compound, space group, functional, volume per atom [Å3/atom]
Al3NTe3, P1, r2SCAN+rVV10, 26.4
Sc3MgPtP5, P-3m1, r2SCAN+rVV10, 18.2
Ba2CuO2(BO3), C2/m, DFT (r2SCAN), 15.9
Ga3AlO3, C2/m, DFT (r2SCAN), 12.5
NaPb3PmO5, P2_1/m, DFT (r2SCAN), 19.1
La2MgSnTe6, P6_3/mmc, r2SCAN+rVV10, 35.9
Ir(NO2)3, R3, DFT (r2SCAN), 11.5
BiNi2TiO6, R-3, r2SCAN+U+rVV10, 11.1
CuAlSn2, P21, DFT (r2SCAN), 24.3
Cu2Co3O4, Pc, r2SCAN+U, 11.9
Sc2Ge, P4/nmm, DFT (r2SCAN), 20.6
Be2PdI6, C2/m, optB86b-vdW, 34.0